DFT results

W Σ9(114) GB + V_W (loose site) by r2SCAN -> segregation energy per defect -3.42 eV, boundary energy 2.65 J/m², excess volume 0.343 Å, specific resistance 1.287 fΩ m²
a (11-21) grain boundary in Ru with C in hole 1 and B in hole 2 by r2SCAN -> segregation energy per defect -0.418 eV, boundary energy 0.381 J/m², excess volume 0.655 Å, specific resistance 0.947 fΩ m²
Σ5(210) Mo GB with S_i at site 1 by r2SCAN -> segregation energy per defect -2.91 eV, boundary energy 0.145 J/m², excess volume 0.667 Å, specific resistance 1.166 fΩ m²
ruthenium (11-21) grain boundary containing interstitial sulfur (site 1) and interstitial oxygen (site 3) by r2SCAN -> segregation energy per defect -1.50 eV, boundary energy -1.28 J/m², excess volume 1.15 Å, specific resistance 1.036 fΩ m²
O-doped Mo Σ5(100) twist GB (interstitial site 1) by PET-MAD (a learned potential) -> segregation energy per defect -1.58 eV, boundary energy 1.59 J/m², excess volume 0.225 Å
Σ5(210) symmetric tilt grain boundary in Rh with F on the large-volume substitutional site by PET-MAD (a learned potential) -> segregation energy per defect -1.47 eV, excess volume 0.829 Å
O-decorated Ru (20-23) grain boundary (interstitial sites 1 and 3 + loose substitutional site) by PET-MAD (a learned potential) -> segregation energy per defect -1.50 eV, boundary energy -0.871 J/m², excess volume 1.07 Å
Σ3(112) twin boundary in Ir with Cl occupying interstitial position 1 by r²SCAN (VASP, on a learned potential's structure, coarse mesh) -> segregation energy per defect -2.67 eV
(10-13) grain boundary in Ru with S substituted at both the large- and small-volume sites (2× supercell) by r²SCAN (our DFT code, relaxing) -> segregation energy per defect -0.626 eV, excess volume 0.789 Å, specific resistance 0.6848 fΩ m²
(10-11) Ru GB with Cl solute occupying the substitutional site with more free volume by PET-MAD (a learned potential) -> segregation energy per defect -1.10 eV, excess volume 1.31 Å
S-doped Co Σ9(221) grain boundary (interstitial site 1) by r²SCAN (our DFT code) -> segregation energy per defect -0.671 eV, boundary energy 0.707 J/m²
a Σ5(210) grain boundary in Cu with C in hole 2 by PET-MAD (a learned potential) -> segregation energy per defect -0.586 eV, boundary energy 0.314 J/m², excess volume 0.659 Å
Σ5(310) molybdenum grain boundary with co-segregated interstitial sulfur (site 1) and interstitial carbon (site 2) by PET-MAD (a learned potential) -> segregation energy per defect -2.13 eV, excess volume 1.05 Å
2-fold supercell of the molybdenum Σ3(111) grain boundary containing an open-site vacancy by PET-MAD (a learned potential) -> segregation energy per defect -1.85 eV, boundary energy 2.17 J/m², excess volume 0.219 Å
Σ5(310) boundary in Mo with co-segregated Si (interstitial position 1) and F (open substitutional position) by PET-MAD (a learned potential) -> segregation energy per defect -1.67 eV, boundary energy -1.76 J/m², excess volume 1.98 Å
Σ3(112) grain boundary in W with S at both interstitial site 1 and the roomy substitutional site (2-fold supercell) by PET-MAD (a learned potential) -> segregation energy per defect -1.31 eV, excess volume 1.33 Å